Crystal	Symmetry	Method	Incompressibility [GPa]
Lu2Ni2Sn	Cmmm, orthorhombic	r²SCAN	97